DFT results

- amorphous Al2O3 surface at a coverage of 7.2 OH per nm², C atom (bonded to 3 H and Si; C-Si 1.88 Å; one of 2 alike) of intact adsorbed trimethyl(pyrrolidino)silane, coverage 0.90 × 10¹⁴ cm⁻²: HSE06 ΔSCF on r2SCAN+rVV10 geometries (remark: not checked against measurements; one small patch, and a learned potential made the glass; the surface is metastable, as it has a lower form; a bond of the surface opens) core-level C 1s binding-energy shift (relative to C bonded to 3 H and Si in gaseous SiMe3(NC4H8)) 0.56 eV
- F-covered Si(100)-p(2×1) with all dimers doubly occupied (one F per dimer Si), C atom (in CH3AlCl; bonded to 3 H and Al) of reacted AlMe2Cl (split into CH3AlClF (with F from the slab, on F) and CH3 (on Si)), coverage 0.85 × 10¹⁴ cm⁻²: r2SCAN ΔSCF on r2SCAN+rVV10 geometries (remark: not checked against measurements; other products may be lower) C 1s binding energy shift relative to C bonded to 3 H and Al in gas-phase AlMe2Cl -0.14 eV, initial-state part of the C 1s shift (relative to C bonded to 3 H and Al in gaseous AlMe2Cl) 0.90 eV, final-state (screening) part of the C 1s shift (relative to C bonded to 3 H and Al in gaseous AlMe2Cl) -1.04 eV